First-principles data

Compound; System; Theory; Remark; Result
Zn substituting for one Ru atom at a depth of 0.7 Å in Ru(101̄0); -; rev-vdW-DF2; this method missed its lab check on pure metals; "substitution energy E_sub (Zn on the Ru site, elemental solid reference states) -0.48 eV; energy of segregation from the corresponding site 4.6 Å deep to this site (negative if favorable) -0.99 eV"
Ag in place of one Si atom 4.4 Å below the Si-terminated tetragonal MoSi2(112) surface; -; RPBE on rescaled rev-vdW-DF2 geometries; the same calculation in rev-vdW-DF2 missed its lab check on pure metals; substitution energy E_sub (Ag on the Si site, elemental solid reference states) 3.06 eV
Ge substituting for one Rh atom at a depth of 4.0 Å in Rh(110); -; BEEF-vdW on rescaled rev-vdW-DF2 geometries; the same calculation in rev-vdW-DF2 missed its lab check on pure metals; "substitution energy E_sub (Ge on the Rh site, elemental solid reference states) -0.84 eV; energy of segregation from the corresponding site 5.2 Å deep to this site (negative if favorable) -0.03 eV"
H_Sc defect 4.9 Å beneath the Al/Sc-terminated (111) surface of Al₃Sc; H sits at the side of the vacancy, whose formation is included; BEEF-vdW on rescaled rev-vdW-DF2 geometries; the same calculation in rev-vdW-DF2 missed its lab check on pure metals; substitution energy (H taken from gaseous ½ H2, Sc returned to solid Sc) 3.09 eV
Ti substituting for one Mo atom at a depth of 4.6 Å in Mo(100); -; rev-vdW-DF2; this method missed its lab check on pure metals; substitution energy E_sub (Ti on the Mo site, elemental solid reference states) -0.57 eV
B substituting for one Cu atom at a depth of 1.2 Å in Cu(110); B relaxes off the site; r2SCAN+rVV10 on rescaled rev-vdW-DF2 geometries; "the same calculation in rev-vdW-DF2 missed its lab check on pure metals; a whole plane shifted sideways, so it may depend on the slab's size"; substitutional incorporation energy (B source: gaseous BH₃ minus 3/2 H₂, Cu sink: crystalline Cu) 0.30 eV
Au substituting for Ti in amorphous Ti₄₂Si₈N₅₀; mean over sites; DFT (r2SCAN); "not checked against measurements; a learned potential made the glass"; E_f of the substitutional defect relative to bulk Au and bulk Ti 3.77 eV
In substituting for one Pt atom at a depth of 2.3 Å in Pt(111); -; rev-vdW-DF2; this method missed its lab check on pure metals; "substitutional incorporation energy (In source: gaseous InH₃ minus 3/2 H₂, Pt sink: crystalline Pt) -3.70 eV; energy of segregation from the corresponding site 4.6 Å deep to this site (negative if favorable) -0.27 eV"
Sc in place of one Si atom 6.1 Å below the Si-terminated CoSi2(111) surface; -; RPBE on rescaled rev-vdW-DF2 geometries; "the same calculation in rev-vdW-DF2 missed its lab check on pure metals; the thin clean slab is slightly more stable with its upper planes slid"; substitution energy E_sub (Sc on the Si site, elemental solid reference states) 0.42 eV
As substituting for one Si atom in the outermost atomic layer of Si-terminated Mo₃Si(110); -; RPBE on rescaled rev-vdW-DF2 geometries; the same calculation in rev-vdW-DF2 missed its lab check on pure metals; "substitutional incorporation energy (As source: gaseous AsH₃ minus 3/2 H₂, Si sink: crystalline Si) -1.02 eV; energy of segregation from the corresponding site 3.2 Å deep to this site (negative if favorable) -1.82 eV"
B substituting for one Ti atom 1.3 Å beneath the Si-terminated (021) surface of C49-TiSi₂; axes a < c < b, B relaxes off the site; rev-vdW-DF2; "this method missed its lab check on pure metals; the real surface would probably be partly covered by its own adatoms; a host atom moved far off its site; metastable, as a structure with a displaced host atom lies lower"; substitutional incorporation energy (B source: gaseous BH₃ minus 3/2 H₂, Ti sink: crystalline Ti) 2.25 eV
Ir substituting for W in amorphous Ta₄₀W₃₅Si₂₅; mean over sites; RPBE on r2SCAN geometries; "not checked against measurements; a learned potential made the glass; only 2 sites gave a value"; E_f of the substitutional defect relative to bulk Ir and bulk W -1.19 eV
one bromine atom incorporated on the tungsten sublattice of tetragonal WSi₂ at 5.1 Å below the silicon-terminated (112) face; -; RPBE on rescaled rev-vdW-DF2 geometries; "the same calculation in rev-vdW-DF2 missed its lab check on pure metals; metastable, as a structure with a displaced host atom lies lower"; ΔE for host + HBr(g) → host with Br replacing one W + ½ H₂(g) + W(s) 7.34 eV
NiSi(111) slab with one Ag atom substituted at the Ni site 1.7 Å below its Ni/Si-terminated surface; axes b < a < c; rev-vdW-DF2; "this method missed its lab check on pure metals; metastable, as the impurity lies lower away from the site"; "substitution energy of Ag for Ni relative to solid Ag and ferromagnetic bulk Ni 2.03 eV; energy of segregation from the corresponding site 4.0 Å deep to this site (negative if favorable) -0.28 eV"
Ge replacing one Ni atom in the topmost atomic layer of the Ni-terminated (100) surface of δ-Ni₂Si; axes b < a < c; BEEF-vdW on rescaled rev-vdW-DF2 geometries; "the same calculation in rev-vdW-DF2 missed its lab check on pure metals; the clean slab may be magnetic"; substitution energy of Ge for Ni relative to solid Ge and ferromagnetic bulk Ni -0.27 eV
Cu in place of one Si atom 0.4 Å below the Si-terminated TaSi2(10-12) surface; -; rev-vdW-DF2; this method missed its lab check on pure metals; "substitution energy E_sub (Cu on the Si site, elemental solid reference states) 1.22 eV; energy of segregation from the corresponding site 4.2 Å deep to this site (negative if favorable) -0.06 eV"
one Ta atom replacing one Al atom 2.8 Å under the Al-terminated (100) face of RuAl; -; r2SCAN+rVV10 on rescaled rev-vdW-DF2 geometries; the same calculation in rev-vdW-DF2 missed its lab check on pure metals; "substitution energy E_sub (Ta on the Al site, elemental solid reference states) -0.29 eV; energy of segregation from the corresponding site 5.8 Å deep to this site (negative if favorable) 0.27 eV"
one N atom replacing one Si atom 4.6 Å under the Si-terminated (111) face of NiSi₂; N relaxes off the site; BEEF-vdW on rescaled rev-vdW-DF2 geometries; the same calculation in rev-vdW-DF2 missed its lab check on pure metals; substitutional incorporation energy (N source: gaseous NH₃ minus 3/2 H₂, Si sink: crystalline Si) 2.97 eV
CsCl-type RuSi(110) slab with one F-for-Ru substitution 2.2 Å below its Ru/Si-terminated surface; F relaxes off the site; RPBE on rescaled rev-vdW-DF2 geometries; "the same calculation in rev-vdW-DF2 missed its lab check on pure metals; metastable, as the impurity lies over 1 eV lower away from the site"; "ΔE for host + HF(g) → host with F replacing one Ru + ½ H₂(g) + Ru(s) 3.90 eV; energy of segregation from the corresponding site 4.2 Å deep to this site (negative if favorable) -0.53 eV"
Ti in place of one Al atom 2.4 Å below the Al(111) surface; -; rev-vdW-DF2; this method missed its lab check on pure metals; "substitution energy E_sub (Ti on the Al site, elemental solid reference states) -1.00 eV; energy of segregation from the corresponding site 4.7 Å deep to this site (negative if favorable) 0.25 eV"
NiAl(110) slab with one C atom substituted at the Al site 2.1 Å below its Al/Ni-terminated surface; C relaxes off the site; r2SCAN+rVV10 on rescaled rev-vdW-DF2 geometries; "the same calculation in rev-vdW-DF2 missed its lab check on pure metals; metastable, as a structure with a displaced host atom lies lower"; energy cost of replacing one aluminum atom by carbon, relative to gaseous CH₄ less 2 H₂ and to solid aluminum 5.04 eV
Ta substituting for one Pd atom at a depth of 4.5 Å in Pd(111); -; RPBE on rescaled rev-vdW-DF2 geometries; the same calculation in rev-vdW-DF2 missed its lab check on pure metals; substitution energy E_sub (Ta on the Pd site, elemental solid reference states) -3.03 eV
substitutional Cl at a lattice site 2.2 Å below the stepped Ir(211) surface; Cl relaxes off the site; RPBE on rescaled rev-vdW-DF2 geometries; "the same calculation in rev-vdW-DF2 missed its lab check on pure metals; metastable, as the impurity lies over 1 eV lower away from the site"; "ΔE for host + HCl(g) → host with Cl replacing one Ir + ½ H₂(g) + Ir(s) 4.88 eV; energy of segregation from the corresponding site 4.6 Å deep to this site (negative if favorable) -0.53 eV"
Ni in place of one Si atom 2.6 Å below the Si-terminated MnP-type RhSi(011) surface; axes b < a < c; BEEF-vdW on rescaled rev-vdW-DF2 geometries; the same calculation in rev-vdW-DF2 missed its lab check on pure metals; "ΔE_subst with ferromagnetic Ni(s) as source and Si(s) as sink 2.47 eV; energy of segregation from the corresponding site 4.2 Å deep to this site (negative if favorable) -0.04 eV"